Within DD-PBE0 on HSE06 geometries, lutetium on the hafnium site (Lu_Hf) in polar orthorhombic HfO2 (Pca21) (charge +1, spin 1, about C1 symmetry, nucleus: O with 3 Hf at 2.07 to 2.17 Å, 2.73 Å from the atom with the most spin) (remark: a lower, rearranged state exists; the electron may be partly the host's own) is found to have a Fermi contact hyperfine coupling a_iso of ¹⁷O of -3.29 MHz, a ¹⁷O anisotropic hfi parameter (A∥ − a)/2 of -4.21 MHz, a ¹⁷O nuclear quadrupole coupling e²Qq/h of 0.90 MHz and a spin-up minus spin-down electron count in the atom's Voronoi cell of 0.048 electrons. A defect pair of magnesium on the gallium site and tin on the gallium site (Mg_Ga–Sn_Ga) in monoclinic Ga2O3 (charge +1, spin 1/2, on the Ga site with 6 O at a mean 2.00 Å and the Ga site with 6 O at a mean 2.00 Å, about C1 symmetry, nucleus: O with 3 Ga at 1.84 to 1.96 Å, 3.03 Å from the atom with the most spin) was studied in r²SCAN on HSE06 geometries (remark: in a test radical the isotropic part was over 25% off the all-electron value), where its Fermi contact hyperfine coupling a_iso of ¹⁷O equals -7.09 MHz and its ¹⁷O anisotropic hfi parameter (A∥ − a)/2 equals -7.24 MHz.